The band of the O-H stretch of hydrogen-bonded OH bonded to Si (the higher in wavenumber of 2 such; one mode per cell) at the reacting site before the step O-H* + O-SiH3* → (O)2SiH2* + H2 (earlier: SiH3(NiPr2) binds at O-H and loses NiPr2 as HNiPr2) on amorphous SiO2 with 4.1 OH per nm² (1.5 nm² cell) was studied in rev-vdW-DF2 (remark: one small patch, and a learned potential made the glass), where its mean internuclear distance r of the bonds taking part in the stretch equals 0.981 Å.
TiO$_{2}$ in its anatase form (stress-free, space group I41/amd, the ideal anatase cell's axes a ≤ b, single domain at 0 K and fixed strain) was studied in DFT-PBEsol (remark: the same calculation in r2SCAN+rVV10 missed its lab check), where its ε$_{r}$ along b between E = −1 and +1 MV/cm equals 62.6, its field-induced polarization along b at 1 MV/cm equals 5.45 μC/cm2 and its b-axis energy storage density (ESD) at 1 MV/cm equals 2.73 J/cm³.
Within transition-state theory on HSE06-D3(BJ)//r²SCAN+rVV10, the reaction N-H* + SiCl4 → N-SiCl3* + HCl on amorphous Si$_{3}$N$_{4}$ with surface densities of 4.3 NH$_{2}$ and 4.3 NH per nm² (at a gas pressure of 10 Pa, in a 1.16 nm² simulation cell) (remark: r2SCAN+rVV10 missed its lab check on sticking probabilities; its edge-sharing tetrahedra may be unusually reactive; one patch of a glass that a learned potential made; the slab has a lower form) is found to have a log10 of the reaction probability at 250 °C of -0.1.
An O atom (bonded to 1 In, 1 Ga and 1 Zn; 1.78 Å from the defect) at interstitial H (charge -1; as a hydroxyl; nearest metals Zn at 2.4 Å, Ga at 2.7 Å, In at 2.8 Å, In at 2.9 Å and Zn at 3.3 Å) in am-InGaZnO$_{4}$ was studied in DFT (r2SCAN) (remark: not checked against measurements; a learned potential made the glass; metals trap two of the electrons, and in HSE06 such forms are almost never as stable as charge +1; includes a lasting rearrangement of the glass; without the cell's charged background, about 0.2 eV higher per unit of positive charge; with the core hole its sign may differ), where its O 1s binding energy shift in the initial-state approximation, relative to the O mean in the pristine film equals 0.00 eV and its initial-state oxygen 1s core-electron binding energy minus that of the same atom without the defect equals 0.03 eV.
Within ωB97M-V//r²SCAN+rVV10, the reaction O-H* + Ru(EtCp)2 → O-Ru(EtCp)* + EtCpH (Ru(EtCp)2 = bis(ethylcyclopentadienyl)ruthenium) at a full inhibitor layer of aniline (bound by aniline + OH* → C6H6N* + H2O; 3.9 per nm²), less one molecule per cell, on amorphous Ta$_{2}$O$_{5}$ surface with an OH density of 4.7 nm⁻² (1.27 nm² supercell) (remark: not checked against measurements; one patch of a glass that a learned potential made; the slab has a lower form) is found to have an energy of the adsorbed products relative to the separated reactants of 0.37 eV and an overall reaction energy, separated reactants to separated products of 2.27 eV.
Within RPBE-D3//r²SCAN+rVV10, TiI₄ on Si₀.₅Ge₀.₅(100)-(2×1):H, one H on every dimer atom (undissociated, 0.82 molecules/nm²) (remark: not checked against measurements; one random arrangement of the alloy) is found to have an adsorbate binding energy E$_{b}$ (more negative = stronger binding) of -0.58 eV.
Within PBE0-D3(BJ)/SMD//B3LYP-D4, Si-Si bond cleavage in SiH$_{2}$(OH)-Si(SiH$_{3}$)$_{3}$ (a cluster model of silicon) by HF$_{2}$⁻ in aqueous solution (associative pathway, 3 additional explicit waters, etchant concentration 1 mol/L) (remark: this method missed its lab check; the change with temperature is unreliable) is found to have a per-bond log10 TST rate (rate in s⁻¹) for 1 M etchant at T = 80 °C of 3.8.
Within HSE06 ΔSCF on r²SCAN+rVV10 geometries, a Cl atom (in Cl3Hf; bonded to Hf, and to Hf of the surface; one of 2 alike) of reacted HfCl4 (split into Cl3Hf (on Hf and O) and Cl (on Hf)) on OH-terminated m-HfO$_{2}$($\bar{1}$11) (terminal OH: 2.3 nm⁻², bridging OH: 2.3 nm⁻²) (coverage = 0.76/nm2) (remark: not checked against measurements; other products may be lower) is found to have a Cl 2p3/2 core-level shift with respect to Hf-bound Cl in gaseous HfCl$_{4}$ of -2.30 eV.
Within harmonic transition-state theory on rev-vdW-DF2, the reaction C2* → 2 C* on Mo(111) (remark: this method missed its lab check on barriers) is found to have a lg(k$_{fwd}$/s⁻¹) at 200 °C of -8.8, a lg(k$_{fwd}$/s⁻¹) at 300 °C of -5.0, a lg(k$_{fwd}$/s⁻¹) at 400 °C of -2.3 and a log10 of the backward rate constant in site⁻¹ s⁻¹ at 300 °C and unit coverages of 1.6.
Within DFT (r2SCAN), C on Si's site next to interstitial H in diamond cubic Si (Fd-3m) (charge -1, C3v symmetry, local vibrational mode: the highest of 4, mainly a stretch of C-H) is found to have a fractional contribution of the defect's hydrogen atom to the kinetic energy of the mode of 0.93, a fractional contribution of the defect's carbon atom to the kinetic energy of the mode of 0.07 and an angle of the mode eigenvector to a ⟨111⟩ axis at the defect's hydrogen atom of 1 °.
Within r²SCAN+rVV10//rev-vdW-DF2, atomic O coadsorbed with a pre-existing CO adlayer (3.6 nm⁻²) on Si-terminated CoSi$_{2}$(111) (surface cell area 1.12 nm²) (remark: the same calculation in rev-vdW-DF2 missed its lab check on clean surfaces) is found to have a formation energy referenced to gas-phase H$_{2}$O and H$_{2}$ of -0.20 eV and a ΔΔE_ads vs. clean surface (positive = weaker binding) of -0.07 eV.
A surface Ru atom (bonded to 9 Ru, and to Si of the adsorbate; 1.2 Å below the adsorbate-free surface's top heavy atom) beside reacted SiI4 (split into ISi (on O and Ru) and 3 × I (on Ru)) on Ru(0001), with a quarter layer of O in hcp hollows (2×2) (coverage 0.99 per nm²) was studied in r²SCAN on r²SCAN+rVV10 geometries (remark: other products may be lower), where its initial-state Bader charge of Ru (no core hole) equals -0.26 e and its Ru Bader charge (core-hole state, incl. hole charge) equals -0.55 e.
Within ωB97M-V//ωB97X-D3(BJ), ion-pair dissociation of gaseous Sb(CF$_{3}$) into Sb⁺ and CF$_{3}$⁻ by electron impact (remark: not checked against measurements; an atom's spin-orbit lowering may be too small) is found to have a thermodynamic threshold energy at 0 K of 8.88 eV.
A C atom (in C8H24N4Ta; bonded to 3 H and N; one of 8 alike) of the adsorbed product of the step O-H* + Ta(NMe2)5 → O-Ta(NMe2)4* + HNMe2 on hydroxylated α-Al2O3(0001), with 15.3 bridging OH per nm² (coverage 0.73 per nm²) was studied in PBEsol ΔSCF on r²SCAN+rVV10 geometries (remark: not checked against measurements; the product may have lower forms), where its core-level C 1s binding-energy shift (relative to C bonded to 3 H and N in gaseous Ta(NMe2)5) equals -1.21 eV.
Within r²SCAN + Landauer transport, the Si-terminated fluorite NiSi2(111) / 7 atomic planes of N-terminated rock-salt TiN(111) / Si-terminated fluorite NiSi2(111) junction (bottom-up layer order, 7:12:7 surface meshes in the common cell, largest strain 1.9%, in-plane misorientation of close-packed rows 11° between layers 1 and 2 and 11° between layers 2 and 3, crystal axes of the two leads aligned) (remark: this method missed its lab check on sharp joins of pure metals; an idealized interface) is found to have an ASR (area-specific resistance) of 3.59 fΩ m², a mean electron reflection probability of 66.3 % and a Landauer–Büttiker conductance per unit area of 0.1844 ×10¹⁵ S/m².
Within DFT (r2SCAN), a Zn atom (bonded to 4 O at 1.91 to 2.02 Å) (the higher in coupling of 2 such) in amorphous 1:3:6 indium-gallium-zinc oxide (pristine, quenched model 1) (remark: such values missed their lab check; a learned potential made the glass; the sign means little, as η is near 1) is found to have an electric quadrupole interaction constant C_Q(⁶⁷Zn) of 16.8 MHz and an asymmetry η$_{Q}$ of the quadrupole coupling tensor of 0.96.
Within HSE06 on r²SCAN geometries, an O atom (bonded to 1 In, 1 Ga and 3 Zn; to 1 In, 1 Ga and 2 Zn without the defect; 3.31 Å from the defect) at interstitial H (charge +1; as a hydroxyl; nearest metals Zn at 2.3 Å, Zn at 2.4 Å, Zn at 2.4 Å, In at 2.5 Å and Zn at 2.6 Å) in amorphous 1:1:4 indium-gallium-zinc oxide (remark: such values missed their lab check; a learned potential made the glass; includes a lasting rearrangement of the glass) is found to have a ¹⁷O quadrupolar coupling constant C_Q of -2.27 MHz.
CH$_{3}$C(O)CHCHCHCH adsorbed on the Rh (211) facet was studied in rev-vdW-DF2, where its minimum adsorbate–surface C–Rh distance equals 2.03 Å, its minimum adsorbate–surface O–Rh distance equals 2.03 Å, its largest C-C bond length inside the adsorbate equals 1.50 Å and its d(C–O) in the adsorbate equals 1.32 Å.
Te impurity at the Σ5 (310)[001] symmetric tilt grain boundary in face-centered cubic Cu (one solute per 0.81 nm² of boundary area) was studied in DFT-PBEsol (remark: only its sign in r2SCAN was checked against measurements), where its change in Griffith work of interfacial separation per solute atom (Rice-Wang, negative if embrittling), solute kept at the site where cleavage finds it equals -1.37 eV.
Within rev-vdW-DF2, Pt in place of one Ni atom 4.4 Å below the Ni-terminated δ-Ni2Si(100) surface (axes b < a < c) is found to have a height of Pt relative to the top atomic plane of the clean surface of -4.34 Å, a Pt displacement from the ideal lattice site of 0.08 Å, a nearest Pt–Si separation of 2.42 Å, a nearest Pt–Ni separation of 2.61 Å, a net charge on platinum (Bader partitioning) of -0.95 e and a max. host atom displacement of 0.22 Å.
A substrate-free layer, 2.24 nm thick, parallel to the (110) plane of W (Im$\bar{3}$m) (10-atomic-layer-thick film) was studied in RPBE on rescaled r²SCAN geometries (remark: this method missed its lab check on elements' work functions), where its WF equals 4.65 eV.
An O atom (bonded to 1 In, 1 Ga and 1 Zn; 2.92 Å from the defect) at an O vacancy (charge 0; the missing O was bonded to 1 In, 2 Ga and 1 Zn; nearest metals In at 1.4 Å, Ga at 1.8 Å, Zn at 2.5 Å, Ga at 2.5 Å and Ga at 3.5 Å) in amorphous 1:2:1 indium-gallium-zinc oxide was studied in HSE06 on r²SCAN geometries (remark: such values missed their lab check; a learned potential made the glass), where its ¹⁷O quadrupolar coupling constant C_Q equals 4.53 MHz.
the gas-phase reaction Zr(vinyl)4 → Zr(vinyl)3 + vinyl was studied in PBE0-D3(BJ), where its r(Zr-C), leaving ligand, reactant geometry equals 2.192 Å, its cumulative Wiberg-Mayer bond order of the leaving ligand to the remaining fragment equals 0.84, its compliance-based force constant of the bond that breaks equals 171 N/m, its net Bader charge on the leaving group in the reactant equals -0.56 e and its D$_{e}$ to unrelaxed fragments equals 376 kJ/mol.
Within DD-RSH-CAM, substitutional Sr on the C site in 4H-SiC (Wyckoff 2a site, 4-fold coordinated by Si, mean neighbour distance 1.89 Å) is found to have a lowest stable charge state of -1 e.
AbA-BcB-CaC-AbA-BcB stacked WSe$_{2}$ with layer number N = 5 (stacking listed bottom to top, anions in uppercase) was studied in HSE06-D3(BJ) on r²SCAN+rVV10 geometries (remark: not checked against measurements), where its electrostatic potential jump from the vacuum below to the vacuum above equals -182.6 mV and its 2D polarization P$_{z}$ (+z upward, normal to the layers) equals -1.617 pC/m.
An In atom (bonded to 5 O and 1 H; to 6 O without the defect; 2.28 Å from the defect) at an O vacancy holding one H (charge +1; as H on metal; the missing O was bonded to 2 In, 1 Ga and 1 Zn; nearest metals In at 2.1 Å, In at 2.3 Å, Ga at 2.3 Å, Zn at 3.0 Å and Zn at 3.4 Å) in amorphous In-Ga-Zn oxide (In:Ga:Zn = 2:1:3) was studied in LAK on r²SCAN geometries (remark: such values missed their lab check, which had only other elements; a learned potential made the glass; the sign means little, as η is near 1), where its ¹¹⁵In nuclear quadrupole coupling constant (C_Q) equals -263 MHz.
Within ωB97M-V//ωB97X-D3(BJ), the gas-phase ion-pair formation e⁻ + TiEtCl3 → TiCl3⁻ + C2H5⁺ + e⁻ (remark: not checked against measurements; unsure, as CCSD(T) disagrees) is found to have a thermodynamic threshold energy at 0 K of 7.80 eV.
the gas-phase reaction MoF6 + H2O → MoF5(OH) + HF was studied in ωB97M-V//PBE0-D3(BJ) (remark: not checked against measurements; the barrier from the reactants' complex may be much higher), where its ΔH^‡ at 298 K for one step, referenced to isolated reactants equals 60.5 kJ/mol, its ΔG‡ (298 K, 1 bar), one step, relative to separated reactants equals 104 kJ/mol, its ΔG‡ (500 K, 1 bar), one step, relative to separated reactants equals 134 kJ/mol and its ΔG‡ (700 K, 1 bar), one step, relative to separated reactants equals 164 kJ/mol.